Computed values

Calculations on rhombohedral Y2ZnNiSe5 (R3m) with r²SCAN+rVV10 yield a crystal density of 5.19 g/cm³, a ΔE vs. competing phases of 97 meV per atom, a cohesive energy of 4.58 eV/atom and a total DOS at the Fermi energy of 0.19 per eV per atom.
With DFT-r2SCAN, we obtain for tetragonal SrCoGe (I41md) a modulus of rigidity of 30 GPa and an E-modulus of 77 GPa.
With DFT-r2SCAN, we obtain for orthorhombic BaNb2Co2As4 (Pmna) (without spin polarization) a mean atomic volume of 22 Å³ per atom.
Calculations on NiSbAs (Cc) with HSEsol yield a calculated E_g (direct) of 1.07 eV, a calculated band gap with SOC of 0.76 eV, a crystal density of 7.23 g/cm³ and a ΔE vs. competing phases of 112 meV per atom.
With r²SCAN with independent particles and HSE06's gap, at long wavelengths, we obtain for orthorhombic K2SnO3 (potassium stannate) (Pnma) (gap: HSE06, wavelength: 589, thickness: 500) a static refractive index in the independent-particle approximation of 1.70 and a static birefringence Δn (IPA) of 0.035.
Calculations on tetragonal FeOsO4 (P-421m) with UppASD on a fit to orders in HSE06 yield a Néel point adopted for the spin-dynamics calculation of 879 K, a highest magnon frequency at 300 K of 41.1 THz and a magnon linewidth at the top of the spin-wave spectrum (300 K) of 1.9 THz.
Calculations on triclinic Sn2BiF (P-1) with r²SCAN+rVV10 yield a magnetic moment per atom of 0.0 μ_B/atom.
Calculations on triclinic YNiNbO5 (P1) with r²SCAN+U yield a magnetic moment per atom of 0.0 μ_B/atom.
With DFT-HSE06, we obtain for triclinic (ClO2)Sc4Ge4OF27 (P1) a calculated E_gap of 2.8 eV.
Calculations on Ga2MoO6 (P-1) with r²SCAN+U yield a formation energy per atom of -2.0 eV/atom.
Calculations on tetragonal SrMg2Fe2Cu2P4 (I4mm) with DFT-PBEsol yield a mean atomic volume of 15 Å³ per atom.
With DFT-r2SCAN, we obtain for ScMoO2 (P-1) a max. atomic moment of 1.53 Bohr magnetons, a μ_0M of 0.00 T and a magnitude of the spin polarization at the Fermi level of 0.00 %.